W2SSe3 [P3m1], As substituting for Se (site 3 of 3), 8.33% As
functional: rev-vdW-DF2
remark: doubtful: the moment doesn't fit the electron count, so bands are partly filled on this k-mesh
total spin magnetic moment of the cell: 0.591 μB
maximum spin magnetic moment on a single atom: 0.072 μB

BN [P3m1], Si substituting for B (site 1 of 2), under +1% of biaxial strain in the (0001) plane, 1 in 18
functional: rev-vdW-DF2
total spin magnetic moment of the cell: 1 μB
maximum spin magnetic moment on a single atom: 0.263 μB